First-principles data

compound	symmetry	system	method	remark	result
intermetallic Fe₃Pt₂Ni (100)	C2/m	12.8 Å film	PBEsol+DMFT	-	largest lasting moment of a d shell in the paramagnet 2.737 μB; largest instantaneous moment of a d shell 2.905 μB
intermetallic Ni₃In	Pm3̄m	-	PBEsol+DMFT	-	largest lasting moment of a d shell in the paramagnet 0.200 μB; largest instantaneous moment of a d shell 1.000 μB
La₂Co₃CuAs₄ (lanthanum cobalt copper arsenide)	P4̄m2	-	PBEsol+DMFT	-	largest lasting moment of a d shell in the paramagnet 0.805 μB; largest instantaneous moment of a d shell 1.546 μB
intermetallic Fe₂Pt	Fd3̄m	-	PBEsol+DMFT	-	largest lasting moment of a d shell in the paramagnet 2.163 μB; largest instantaneous moment of a d shell 2.554 μB
Pb₂RuBiO₆ (lead ruthenium bismuth oxide)	P2₁/c	(001) slab, 12.5 Å film	PBEsol+DMFT	not the ground state	largest lasting moment of a d shell in the paramagnet 2.398 μB; largest instantaneous moment of a d shell 2.703 μB
intermetallic MgIrRhAl	F4̄3m	-	PBEsol+DMFT	-	largest lasting moment of a d shell in the paramagnet 0.031 μB; largest instantaneous moment of a d shell 1.076 μB; mass enhancement of the quasiparticles 1.039
Cu4CoSn2S7	C2	-	PBEsol+DMFT	not the ground state	largest lasting moment of a d shell in the paramagnet 2.777 μB; largest instantaneous moment of a d shell 2.836 μB
Ta₄VN₅ (tantalum vanadium nitride)	P6̄m2	neutral Ta vacancy (Vac_Ta) (site 2 of 2), 40-atom cell	PBEsol+DMFT	-	largest lasting moment of a d shell in the paramagnet 0.108 μB; largest instantaneous moment of a d shell 1.720 μB
intermetallic Zr₆FeAl₂	P6̄2m	neutral Al vacancy (VAl), 27-atom cell	PBEsol+DMFT	-	largest lasting moment of a d shell in the paramagnet 0.195 μB; largest instantaneous moment of a d shell 1.783 μB
intermetallic FeIr₃	Pm3̄m	In substitutional on Fe (InFe), 1 in 8	PBEsol+DMFT	-	largest lasting moment of a d shell in the paramagnet 1.088 μB; largest instantaneous moment of a d shell 2.107 μB
NiTl₂OsO₆ (nickel thallium osmium oxide)	Fm3̄m	neutral Tl vacancy (VTl), 40-atom cell	PBEsol+DMFT	not the ground state	largest lasting moment of a d shell in the paramagnet 1.855 μB; largest instantaneous moment of a d shell 1.905 μB
Nb5CuO6	P4/mmm	far pair	PBEsol+DMFT	-	largest lasting moment of a d shell in the paramagnet 0.092 μB; largest instantaneous moment of a d shell 1.571 μB
La₃MnInS₇ (lanthanum manganese indium sulfide)	P6₃	-	PBEsol+DMFT	not the ground state	largest lasting moment of a d shell in the paramagnet 4.715 μB; largest instantaneous moment of a d shell 4.745 μB
chromium mononitride (CrN)	I4/mmm	Pb substitutional on Cr (PbCr), 1 in 16	PBEsol+DMFT	-	largest lasting moment of a d shell in the paramagnet 2.844 μB; largest instantaneous moment of a d shell 3.060 μB
intermetallic FeIr₃Rh₁₂	P4/mmm	Ag substitutional on Rh (AgRh) (site 1 of 5), 8.33% Ag	PBEsol+DMFT	-	largest lasting moment of a d shell in the paramagnet 2.780 μB; largest instantaneous moment of a d shell 2.939 μB
LiTiTe2	P-3m1	-	PBEsol+DMFT	-	largest lasting moment of a d shell in the paramagnet 0.597 μB; largest instantaneous moment of a d shell 1.671 μB; mass enhancement of the quasiparticles 1.586
SrCuMnSe₃ (strontium copper manganese selenide)	P2₁/m	(010) slab, 7.8 Å film	PBEsol+DMFT	-	largest lasting moment of a d shell in the paramagnet 3.790 μB; largest instantaneous moment of a d shell 3.927 μB
Mo₃GaSe₃ (molybdenum gallium selenide)	P6₃/m	Zn substitutional on Ga (ZnGa), 1 in 4	PBEsol+DMFT	-	largest lasting moment of a d shell in the paramagnet 0.047 μB; largest instantaneous moment of a d shell 1.719 μB
γ′-Fe₃NiN	-	Pd substitutional on Ni (PdNi), 1 in 8	PBEsol+DMFT	-	largest lasting moment of a d shell in the paramagnet 1.567 μB; largest instantaneous moment of a d shell 2.263 μB
MnReIr8	P4/m	-	PBEsol+DMFT	-	largest lasting moment of a d shell in the paramagnet 2.895 μB; largest instantaneous moment of a d shell 3.257 μB
chalcopyrite zinc tin phosphide	-	Ti substitutional on Zn (TiZn), 1 in 8	PBEsol+DMFT	-	largest lasting moment of a d shell in the paramagnet 1.719 μB; largest instantaneous moment of a d shell 2.097 μB
NbIr3Si2	P4/mmm	-	PBEsol+DMFT	-	largest lasting moment of a d shell in the paramagnet 0.093 μB; largest instantaneous moment of a d shell 1.722 μB; mass enhancement of the quasiparticles 1.042
intermetallic Co₇Pt₆ (101̄1)	R3̄m	4.0 Å film	PBEsol+DMFT	-	largest lasting moment of a d shell in the paramagnet 1.732 μB; largest instantaneous moment of a d shell 1.948 μB
Fe5B2Si	I4/mcm	-	PBEsol+DMFT	-	largest lasting moment of a d shell in the paramagnet 1.146 μB; largest instantaneous moment of a d shell 2.029 μB